Computed values

non-crystalline In-Zn oxide of metal composition In:Zn = 1:5, Zn atom (bonded to 4 O; 2.22 Å from the defect) at interstitial H (charge +1; as a hydroxyl; nearest metals Zn at 2.2 Å, Zn at 2.4 Å, Zn at 2.5 Å, Zn at 2.6 Å and Zn at 3.0 Å); DFT-r2SCAN (remark: not checked against measurements; a learned potential made the glass; includes a lasting rearrangement of the glass; without the cell's charged background, about 0.2 eV higher per unit of positive charge; with the core hole its sign may differ); ΔEB(Zn 1s, initial state) with respect to the pristine-film Zn average 0.06 eV; defect-induced initial-state shift in the Zn 1s binding energy of the same atom 0.01 eV
bixbyite-structure Y2O3(111) fluorinated to 3.1 F per nm², reaction Y* + F* + HI(g) → YI* + HF(g) at a top Y atom (originally bonded to 3 O and 3 F), A = 1.94 nm² per surface cell; HSE06-D3(BJ)//r²SCAN+rVV10 (remark: not checked against measurements; a state may be metastable); ΔE_rxn for the ligand-uptake step -0.24 eV
amorphous oxide with a metal composition of In:Ga:Zn = 1:1:2, O atom (bonded to 1 In, 1 Ga and 1 Zn; 3.90 Å from the defect) at interstitial H (charge -1; as H on metal; nearest metals Zn at 1.8 Å, Zn at 1.8 Å, Zn at 2.5 Å, Zn at 2.7 Å and In at 3.0 Å); DFT-r2SCAN (remark: such values missed their lab check; a learned potential made the glass; usually not the lowest form at this charge); electric quadrupole coupling constant C_Q of the O-17 nucleus 3.72 MHz; asymmetry ηQ of the quadrupole coupling tensor 0.55
bare AlN(10-10), Si atom (in Cl3Si; bonded to 3 Cl, and to N of the surface) of the adsorbed product of the step Si2Cl6 → SiCl3* + SiCl3* (SiCl3 = trichlorosilyl), coverage 1.08 per nm²; PBEsol ΔSCF on r²SCAN+rVV10 geometries (remark: not checked against measurements; the product may have lower forms); Si 2p3/2 core-level shift with respect to Si bound to 3 Cl and another Si in gaseous Si2Cl6 -0.91 eV